Compound  Space group  Functional  Result
Tl2ZnGeCl6  R-3  r2SCAN+rVV10  ⟨q<sub>Bader</sub>⟩(Tl) 0.79 e; ⟨q<sub>Bader</sub>⟩(Zn) 1.23 e; ⟨q<sub>Bader</sub>⟩(Ge) 1.22 e; ⟨q<sub>Bader</sub>⟩(Cl) -0.67 e
rhombohedral intermetallic CsGa<sub>7</sub>  R-3m  r²SCAN  ⟨q<sub>Bader</sub>⟩(Cs) 0.70 e; ⟨q<sub>Bader</sub>⟩(Ga) -0.10 e
Y3Zn2Si3  Cmcm  r²SCAN  ⟨q<sub>Bader</sub>⟩(Y) 1.61 e; ⟨q<sub>Bader</sub>⟩(Zn) -0.67 e; ⟨q<sub>Bader</sub>⟩(Si) -1.16 e
monoclinic Rb<sub>2</sub>PuF<sub>7</sub> (rubidium plutonium fluoride)  C2/c  r2SCAN+U  ⟨q<sub>Bader</sub>⟩(Rb) 0.93 e; ⟨q<sub>Bader</sub>⟩(Pu) 3.02 e; ⟨q<sub>Bader</sub>⟩(F) -0.70 e
RbLiTiS3  C2/c  r²SCAN  ⟨q<sub>Bader</sub>⟩(Rb) 0.83 e; ⟨q<sub>Bader</sub>⟩(Li) 0.90 e; ⟨q<sub>Bader</sub>⟩(Ti) 1.84 e; ⟨q<sub>Bader</sub>⟩(S) -1.19 e
Y4N2S3  C2/c  r²SCAN  ⟨q<sub>Bader</sub>⟩(Y) 2.01 e; ⟨q<sub>Bader</sub>⟩(N) -1.84 e; ⟨q<sub>Bader</sub>⟩(S) -1.45 e
orthorhombic intermetallic Ag<sub>3</sub>Au<sub>3</sub>Zn<sub>2</sub>  Cmcm  r²SCAN  ⟨q<sub>Bader</sub>⟩(Ag) 0.11 e; ⟨q<sub>Bader</sub>⟩(Au) -0.47 e; ⟨q<sub>Bader</sub>⟩(Zn) 0.53 e
triclinic C<sub>6</sub>H<sub>5</sub>Cl<sub>3</sub>Se  P-1  r2SCAN+rVV10  ⟨q<sub>Bader</sub>⟩(C) -0.05 e; ⟨q<sub>Bader</sub>⟩(H) 0.08 e; ⟨q<sub>Bader</sub>⟩(Se) 1.11 e; ⟨q<sub>Bader</sub>⟩(Cl) -0.40 e